{"compound": "amorphous InGaZnO4 (cooled at 3 K/ps)", "system": "24 Zn atoms, defect-free, quenched sample 4", "method": "r2SCAN with semicore states", "remark": "such values missed their lab check; a learned potential made the glass", "site-averaged absolute value of C_Q for ⁶⁷Zn (all Zn sites) [MHz]": 22.8, "mean absolute ⁶⁷Zn quadrupolar coupling constant C_Q over the 22 sites coordinated by 4 O atoms [MHz]": 23.3}